ωB97M-V/SMD//B3LYP-D4 with no outer waters run on [TaO(C9H6NO)(OH)3]- (solvent: water), distorted octahedral, singlet, ligand bound by 1 phenolic O and 1 ring N; ligand, in any protonation state: 8-hydroxyquinolinate finished: WBI(Ta–O), ligand phenolic group = 0.53, Wiberg bond index (WBI) for Ta–N(ligand ring) = 0.23, tantalum–oxo Wiberg bond order (WBO) = 1.60, WBI_min(Ta–OH) = 0.70, highest Wiberg bond index (WBI) between Ta and a hydroxide ligand = 0.75